{"formula": "CaNi2Zn3", "sg": "P6/mmm", "case": "(21-30) surface, no spin", "xc": "r²SCAN", "surface energy γ [J m-2]": 1.4}
{"formula": "MoLaN3", "sg": "No. 15", "xc": "HSE06", "ΔHf [eV per atom]": -0.9}
{"formula": "Mo2TeS3", "sg": "No. 156", "xc": "HSE06", "computed energy gap [eV]": 0.6}
{"formula": "SrO2 (strontium dioxide)", "sg": "No. 71", "case": "(201) surface", "xc": "r²SCAN", "surface energy γ [J m-2]": 0.5}
{"formula": "Pd3La2P4", "sg": "No. 115", "xc": "r²SCAN", "computed energy gap [eV]": 0.0}
{"formula": "Ir13Fe3", "sg": "No. 38", "xc": "r2SCAN+DMFT at 600 K with a fixed double counting", "magnetic-ion PDOS normalized to the total DOS at the poorer DMFT gap edge (0 when the gap is absent or determined by a wide band) [%]": 0.00}
{"formula": "chalcopyrite CuGaTe2", "sg": "I-42d", "case": "(102) surface", "xc": "r2SCAN+rVV10", "surface energy γ [J m-2]": 0.5}
{"formula": "Li3SbSe4", "sg": "No. 121", "xc": "r²SCAN", "ΔHf [eV per atom]": -0.9}
{"formula": "calcite-type strontium carbonate", "xc": "HSE06", "computed energy gap [eV]": 6.6}
{"formula": "olivine-type calcium thiosilicate(100) surface", "xc": "r²SCAN", "surface energy γ [J m-2]": 0.6}
{"formula": "GaPSe2S2", "sg": "No. 16", "xc": "HSE06", "computed energy gap [eV]": 2.8}
{"formula": "MgGeAs2", "sg": "I-42d", "xc": "r²SCAN", "remark": "the crystal is unstable", "energy of the decomposition reaction yielding solid As [eV per As atom]": -0.02}